Calculated properties

| Formula | Space group | System | Functional | Surface energy γ [J/m²] |
|---|---|---|---|---|
| CoF<sub>3</sub> | C2/c, No. 15 | (31-1) slab, outermost layer 2 F, subsurface F | r2SCAN+U | 0.52 |
| HfRuGe | P-62m, No. 189 | (10-10) slab, outermost layer Hf, subsurface Ge | DFT (r2SCAN) | 2.48 |